Calculated properties

Task: estimate the DFT-PBE result for a neutral Mg vacancy defect in ordered Mg<sub>0.5</sub>Zn<sub>0.5</sub>O [No. 115] (32-atom host supercell).
Answer: total spin magnetic moment of the cell 2 μ_B and maximum spin magnetic moment on a single atom 0.190 μ_B

Q: What does mBJ give for a Sb dopant on a Te site (next to 3 Cd and 1 Hg) in ordered Cd<sub>0.5</sub>Hg<sub>0.5</sub>Te [No. 160] (1 of 14 replaced) (remark: doubtful)?
A: The total spin magnetic moment of the cell is 0.246 μ_B and the maximum spin magnetic moment on a single atom is 0.045 μ_B.

Task: estimate the DFT-PBEsol result for a neutral Ba vacancy defect (site 1 of 2) in BaI<sub>2</sub> [No. 157] (27-atom host supercell).
Answer: total spin magnetic moment of the cell 2 μ_B and maximum spin magnetic moment on a single atom 0.204 μ_B

Task: estimate the PBEsol+D3(BJ) result for a neutral Si vacancy defect (site 1 of 3) in ordered Sn<sub>0.5</sub>Si<sub>0.5</sub>C [No. 156] (36-atom host supercell) (remark: doubtful: the moment doesn't fit the electron count, so bands are partly filled on this k-mesh).
Answer: total spin magnetic moment of the cell 1.586 μ_B and maximum spin magnetic moment on a single atom 0.699 μ_B